Crystal; Symmetry; Case; Theory; Remark; Result
trigonal SrCa2S3; P-3m1, No. 164; -; M11; -; computed bandgap 7.83 eV
monoclinic Sr2YAgSe4; P2/m, No. 10; -; DFT-LDA; -; harmonic mean of the directional hole effective masses 0.424 m0
cubic TaMn4Pt; F-43m, No. 216; -; WC; doubtful: the average over energy may be far from the value at the Fermi level itself, and can even change the other way; density of states N(E) averaged over approximately EF ± 0.2 eV 1.345 states/eV per atom
tetragonal TiSnTe4; I-4, No. 82; -; LMBJ; -; CBM effective mass 0.57 m0
orthorhombic ordered In0.25Al0.75As; Pmm2, No. 25; -; r²SCAN; -; computed Eg^dir 1.702 eV
rhombohedral ordered AlSb0.75As0.25; R-3m, No. 166; at p = 1.5 GPa; r2SCAN+SOC; -; density of states N(E) averaged over approximately EF ± 0.2 eV 0.394 states/eV per atom
orthorhombic Rb5H4Cl; Immm, No. 71; -; SOGGA; without LO-TO splitting; highest optical phonon frequency at Γ 674 cm-1
tetragonal RbLiZnO2; I-4m2, No. 119; -; GGA-PBEsol; without LO-TO splitting; highest optical phonon frequency at Γ 529 cm-1
Sn3Ge3Se2S2Te2; Cm; -; DFT-LDA; doubtful: it includes the strain energy of another functional's geometry; E_form -0.30 eV per atom
monoclinic ordered Hf0.5Ti0.25Zr0.25N; P2/m, No. 10; -; r2SCAN+SOC; -; V/N 11.3 Å³/atom
TaIrZn; Imm2; -; DFT-LDA; -; "density of states N(E) averaged over approximately EF ± 0.2 eV 0.571 states/eV per atom; ⟨vF⟩ 4.723 10⁵ m/s"
MoSi2-type Ti2Zn; -; -; r²SCAN; -; "density of states N(E) averaged over approximately EF ± 0.4 eV 0.779 states/eV per atom; ω_max(Γ) of the simulation cell 287.9 cm-1"